- bare m-HfO₂(1̄11) surface, surface Hf atom (bonded to 6 O, and to N of the adsorbate; 0.9 Å below the adsorbate-free surface's top heavy atom; one of 2 alike) beside intact adsorbed Sn(NMe2)4, θ = 0.76 nm⁻²: r²SCAN ΔSCF on r²SCAN+rVV10 geometries (remark: its lab check passed, but had no case like this; its calibration, in a metal, may not carry over; less sure for a transition metal in a compound) core-level Hf 4f7/2 binding energy (from the vacuum level of the adsorbate-free surface, calibrated to one measured line) 21.34 eV